Simulation summary

* GeSi2 in Pbam, #55: r2SCAN+rVV10 bulk modulus 86 GPa
* N4Ti3Zr in Pm-3m, #221: r²SCAN bulk modulus 282 GPa
* Fe3O24Se6Zn2 in P-1, #2: r2SCAN+U bulk modulus 30 GPa
* Hf2BN in P63/mmc: r²SCAN bulk modulus 232 GPa
* BPd6 in R-3, #148: r²SCAN bulk modulus 172 GPa
* CdF4Hg in P4/mmm, #123: r2SCAN+rVV10 bulk modulus 114 GPa
* HfTe in P4/nmm, #129: r2SCAN+D4 bulk modulus 49 GPa
* Ga2O7Ti2 in C2/c, #15: r²SCAN bulk modulus 105 GPa
* HfSb in Cmcm, #63: r²SCAN bulk modulus 105 GPa
* x-Ca2SiO4 in P21/c: r²SCAN bulk modulus 78 GPa
* BaCNb2O3 in I4/mmm, #139: r²SCAN bulk modulus 165 GPa
* Al2InO6Sc in R3, #146: r²SCAN bulk modulus 193 GPa
* GeLiSSe in P-1, #2: r2SCAN+D4 bulk modulus 25 GPa
* LiNi16IrO18 in Cm: r2SCAN+U bulk modulus 203 GPa
* BaCu2S4Zr in P2221, #17: r2SCAN+rVV10 bulk modulus 42 GPa
* B2Co6Ga in Immm, #71: r²SCAN bulk modulus 221 GPa
* C8Zr11 in C2/m, #12: r²SCAN bulk modulus 137 GPa
* BLiO5Te in P-1, #2: r²SCAN bulk modulus 139 GPa
* ClIPb in Pnma, #62: r2SCAN+rVV10 bulk modulus 26 GPa
* Al7InSb8 in Pmn21, #31: r2SCAN+rVV10 bulk modulus 56 GPa
* BO4Ta in I41/amd, #141: r²SCAN bulk modulus 300 GPa
* K2MoO3S in C2/m: r²SCAN bulk modulus 26 GPa
* AlLiMg2N4Sr2 in P21/c, #14: r²SCAN bulk modulus 96 GPa
* CdF6Zn2 in Pbcn, #60: r²SCAN bulk modulus 66 GPa
* SSiSr4Te in I212121, #24: r2SCAN+rVV10 bulk modulus 33 GPa
* AlCa2O6Sb in P21/c, #14: r2SCAN+rVV10 bulk modulus 187 GPa
* InS6Sm3 in Pnnm, #58: r²SCAN bulk modulus 85 GPa
* Fe2PdAl2B2 in Cmmm: r²SCAN bulk modulus 200 GPa
* PdTi8As4Te8 in R3m: r²SCAN bulk modulus 33 GPa
* AsN3Zr3 in C2/m, #12: r²SCAN bulk modulus 152 GPa
* GdHg24Mg7PTe31 in R3m, #160: r2SCAN+rVV10 bulk modulus 42 GPa
* perovskite LaNO2Zr: r²SCAN bulk modulus 182 GPa